{"compound": "La4PoTe3", "space_group": "Pm-3m", "method": "PBEsol", "density of states N(E) averaged over approximately E_F ± 0.4 eV [states/eV per atom]": 0.704}
{"compound": "In4Ca3Ge2", "space_group": "P31m", "method": "HSE06", "density of states N(E) averaged over approximately E_F ± 0.4 eV [states/eV per atom]": 0.313}
{"compound": "PtTaS2Se2", "space_group": "P3m1", "method": "LDA", "density of states N(E) averaged over approximately E_F ± 0.4 eV [states/eV per atom]": 0.315}
{"compound": "In2Au3PdCa2", "space_group": "P3m1", "system": "V_{Ca}⁰ (14-fold site), 32 atoms per supercell", "method": "PBEsol", "density of states N(E) averaged over approximately E_F ± 0.4 eV [states/eV per atom]": 0.435}
{"compound": "Ba2PtPd3Ga4", "space_group": "C222", "system": "Zn substituting for Pd (5-fold site), 1 in 9", "method": "HSE06", "density of states N(E) averaged over approximately E_F ± 0.4 eV [states/eV per atom]": 0.429}
{"compound": "Sb3AsTe3", "space_group": "C2/m", "system": "V_{Sb}⁰ (site 2 of 3), 42 atoms per supercell", "method": "rVV10", "density of states N(E) averaged over approximately E_F ± 0.4 eV [states/eV per atom]": 0.395}
{"compound": "LuCu2O4", "space_group": "I41/a", "system": "Hg substituting for Cu, 1 in 8", "method": "AM05", "remark": "doubtful: the run may have ended in a false, metastable or unconverged electronic or spin state", "density of states N(E) averaged over approximately E_F ± 0.4 eV [states/eV per atom]": 0.433, "net spin magnetic moment per cell [Bohr magnetons]": 0.004, "maximum spin magnetic moment on a single atom [Bohr magnetons]": 0.002}
{"compound": "A15 Mo3Si", "space_group": "Pm-3n", "method": "LDA", "remark": "doubtful: the average over energy may be far from the value at the Fermi level itself, and can even change the other way", "density of states N(E) averaged over approximately E_F ± 0.4 eV [states/eV per atom]": 0.494}
{"compound": "Ta2Ba3LiO9", "space_group": "P-3m1", "system": "V_{Ba}⁰ (site 1 of 2), 30 atoms per supercell", "method": "LDA", "density of states N(E) averaged over approximately E_F ± 0.4 eV [states/eV per atom]": 0.768}
{"compound": "Ag2Au4Y", "space_group": "I4/mmm", "method": "r2SCAN-L", "density of states N(E) averaged over approximately E_F ± 0.4 eV [states/eV per atom]": 0.446}
{"compound": "Hf3Ge2", "space_group": "P4/mbm", "system": "Ti_{Ge}, sublattice concentration 1/12", "method": "r2SCAN", "density of states N(E) averaged over approximately E_F ± 0.4 eV [states/eV per atom]": 0.609}
{"compound": "CuRhV6", "space_group": "Pm-3", "method": "HSE06", "density of states N(E) averaged over approximately E_F ± 0.4 eV [states/eV per atom]": 0.675}
{"compound": "Ag3PdBa2Sb4", "space_group": "P-4m2", "system": "Pb_{Ag} (4-fold site), sublattice concentration 1/12", "method": "r2SCAN", "density of states N(E) averaged over approximately E_F ± 0.4 eV [states/eV per atom]": 0.417}
{"compound": "Ni3Cr", "space_group": "P63/mmc", "method": "PBEsol", "density of states N(E) averaged over approximately E_F ± 0.4 eV [states/eV per atom]": 1.272, "maximum spin magnetic moment on a single atom [Bohr magnetons]": 1.608}
{"compound": "PbScBa2O6", "space_group": "Fm-3m", "system": "V_{Ba}⁰, 30 atoms per supercell", "method": "HSEsol", "density of states N(E) averaged over approximately E_F ± 0.4 eV [states/eV per atom]": 0.731}
{"compound": "Cs2NaVI6", "space_group": "P-3m1", "system": "neutral Cs interstitial, 30-atom cell", "method": "r2SCAN", "remark": "doubtful: the cells may be in different spin or electronic states, so their differences needn't come from the stated change", "density of states N(E) averaged over approximately E_F ± 0.4 eV [states/eV per atom]": 0.178}